DFT results

MoRh6Ir2 intermetallic (C2/m, #12) was studied in DFT-r2SCAN, where its electron occupation of the 4d subshell per molybdenum atom equals 5.1, its E_F-referenced center of mass of the occupied Mo 4d partial DOS equals -3.37 eV, its electron occupation of the 4d subshell per rhodium atom equals 8.1, its E_F-referenced center of mass of the occupied Rh 4d partial DOS equals -3.16 eV, its electron occupation of the 5d subshell per iridium atom equals 7.8 and its E_F-referenced center of mass of the occupied Ir 5d partial DOS equals -3.58 eV. Within r2SCAN+U, the thallium iron plutonium oxide TlFePuO6 (C2/c, #15) is found to have an electron occupation of the 6s subshell per thallium atom of 0.8, a thallium 6s band centre (filled states only, valence band top at zero) of -5.56 eV, an electron occupation of the 6p subshell per thallium atom of 0.6, a thallium 6p band centre (filled states only, valence band top at zero) of -3.64 eV, an electron occupation of the 3d subshell per iron atom of 5.6 and an iron 3d band centre (filled states only, valence band top at zero) of -5.82 eV. Within DFT-r2SCAN, the scandium tungsten nitride ScWN3 (P21/m, #11) is found to have an electron occupation of the 3d subshell per scandium atom of 1.3, a scandium 3d band centre (filled states only, valence band top at zero) of -2.52 eV, an electron occupation of the 5d subshell per tungsten atom of 3.4, a tungsten 5d band centre (filled states only, valence band top at zero) of -3.95 eV, an electron occupation of the 2p subshell per nitrogen atom of 4.1 and a nitrogen 2p band centre (filled states only, valence band top at zero) of -2.60 eV. Within DFT-r2SCAN, LaAg2Al5 (Immm) is found to have an electron occupation of the 5d subshell per lanthanum atom of 2.2, an E_F-referenced center of mass of the occupied La 5d partial DOS of -2.42 eV, an electron occupation of the 4f subshell per lanthanum atom of 0.2, an E_F-referenced center of mass of the occupied La 4f partial DOS of -1.45 eV, an electron occupation of the 4d subshell per silver atom of 9.7 and an E_F-referenced center of mass of the occupied Ag 4d partial DOS of -6.37 eV. Within DFT-r2SCAN, Nb4CAs2 (Pbam, #55) is found to have an electron occupation of the 4d subshell per niobium atom of 4.2, an E_F-referenced center of mass of the occupied Nb 4d partial DOS of -3.03 eV, an electron occupation of the 2p subshell per carbon atom of 3.1, an E_F-referenced center of mass of the occupied C 2p partial DOS of -4.65 eV, an electron occupation of the 4s subshell per arsenic atom of 1.5 and an E_F-referenced center of mass of the occupied As 4s partial DOS of -12.22 eV. Within DFT-r2SCAN, Ho2UO6 (Immm) is found to have an electron occupation of the 2p subshell per oxygen atom of 4.7 and an oxygen 2p band centre (filled states only, valence band top at zero) of -2.22 eV. Within r2SCAN+rVV10, Rb5CoO2Se (P4/mmm, #123) is found to have an electron occupation of the 4p subshell per selenium atom of 5.3 and a selenium 4p band centre (filled states only, valence band top at zero) of -2.23 eV. Within r2SCAN+U, the lithium lanthanum neptunium oxide LiLaNp2O8 (Cmmm, #65) is found to have an electron occupation of the 5d subshell per lanthanum atom of 1.0, a lanthanum 5d band centre (filled states only, valence band top at zero) of -2.96 eV, an electron occupation of the 4f subshell per lanthanum atom of 0.2, a lanthanum 4f band centre (filled states only, valence band top at zero) of -1.89 eV, an electron occupation of the 6d subshell per neptunium atom of 1.6 and a neptunium 6d band centre (filled states only, valence band top at zero) of -3.30 eV. Within DFT-r2SCAN, the scandium gallium germanide ScGaGe (Cmcm, #63) is found to have an electron occupation of the 4s subshell per germanium atom of 1.4, an E_F-referenced center of mass of the occupied Ge 4s partial DOS of -8.43 eV, an electron occupation of the 4p subshell per germanium atom of 2.9 and an E_F-referenced center of mass of the occupied Ge 4p partial DOS of -2.93 eV. Within DFT-r2SCAN, Ti4Fe3Pd intermetallic (P4/mmm, #123) is found to have an electron occupation of the 3d subshell per titanium atom of 2.9, an E_F-referenced center of mass of the occupied Ti 3d partial DOS of -2.08 eV, an electron occupation of the 3d subshell per iron atom of 6.9, an E_F-referenced center of mass of the occupied Fe 3d partial DOS of -2.06 eV, an electron occupation of the 4d subshell per palladium atom of 9.1 and an E_F-referenced center of mass of the occupied Pd 4d partial DOS of -4.43 eV. TaNb6Pd intermetallic (Pm-3, #200) was studied in DFT-r2SCAN, where its electron occupation of the 5d subshell per tantalum atom equals 3.9, its E_F-referenced center of mass of the occupied Ta 5d partial DOS equals -1.83 eV, its electron occupation of the 4d subshell per niobium atom equals 4.2, its E_F-referenced center of mass of the occupied Nb 4d partial DOS equals -1.90 eV, its electron occupation of the 4d subshell per palladium atom equals 9.0 and its E_F-referenced center of mass of the occupied Pd 4d partial DOS equals -3.86 eV. BaPdH2Cl8 (P-1, #2) was studied in r2SCAN+rVV10, where its electron occupation of the 5p subshell per barium atom equals 6.0, its barium 5p band centre (filled states only, valence band top at zero) equals -11.37 eV, its electron occupation of the 4d subshell per palladium atom equals 8.2, its palladium 4d band centre (filled states only, valence band top at zero) equals -3.66 eV, its electron occupation of the 1s subshell per hydrogen atom equals 0.5 and its hydrogen 1s band centre (filled states only, valence band top at zero) equals -5.61 eV. Within DFT-r2SCAN, CsSiH5 (Imma) is found to have an electron occupation of the 5p subshell per cesium atom of 6.0, a cesium 5p band centre (filled states only, valence band top at zero) of -7.88 eV, an electron occupation of the 3p subshell per silicon atom of 2.6, a silicon 3p band centre (filled states only, valence band top at zero) of -3.70 eV, an electron occupation of the 1s subshell per hydrogen atom of 1.2 and a hydrogen 1s band centre (filled states only, valence band top at zero) of -3.12 eV. YZr3 intermetallic (Pmmn, #59) was studied in DFT-r2SCAN, where its electron occupation of the 4d subshell per yttrium atom equals 2.2, its E_F-referenced center of mass of the occupied Y 4d partial DOS equals -1.31 eV, its electron occupation of the 4d subshell per zirconium atom equals 3.0 and its E_F-referenced center of mass of the occupied Zr 4d partial DOS equals -1.18 eV. Within DFT-r2SCAN, Ca2Mg2Cu intermetallic (Ibam, #72) is found to have an electron occupation of the 3d subshell per copper atom of 9.9 and an E_F-referenced center of mass of the occupied Cu 3d partial DOS of -3.11 eV. NbIrCuGa intermetallic (F-43m, #216) was studied in DFT-r2SCAN, where its electron occupation of the 4d subshell per niobium atom equals 4.3, its niobium 4d band centre (filled states only, valence band top at zero) equals -2.99 eV, its electron occupation of the 5d subshell per iridium atom equals 7.9, its iridium 5d band centre (filled states only, valence band top at zero) equals -3.38 eV, its electron occupation of the 3d subshell per copper atom equals 9.7 and its copper 3d band centre (filled states only, valence band top at zero) equals -3.13 eV.